compound	method	length of the reacting Nb–I bond in the first reactant [Å]	Nb–I Mayer bond order in the first reactant (reacting bond)	Hirshfeld charge of Nb in the first reactant [e]	R_Al–Cl (reacting bond in reactant 2) [Å]	MBO of the reacting Al–Cl bond in reactant 2	aluminum partial charge in reactant 2 (Hirshfeld scheme) [e]
metathesis reaction NbI₅ + AlCl₃ → NbClI₄ + AlCl₂I in the gas phase	ωB97X-D3(BJ)	2.60	1.27	0.46	2.07	1.27	0.54